Calculated properties

1. Ti3Te4 (C2/m), at 4.5 GPa: DFT (PBEsol) computed band gap E_g 0.0 eV